| compound | space group | case | theory | electron effective mass [electron masses] |
|---|---|---|---|---|
| KMg3CdP3 | Pmm2 | - | PBEsol | 0.40 |
| Zn3Ga2Se6 | R3 | +1% biaxial strain in the (10-10) plane | r²SCAN | 0.17 |
| C20H16Br2 | P-1 | - | r2SCAN+D4 | 1.62 |
| C2H6N10S2 | P-1 | - | r2SCAN-L | 2.93 |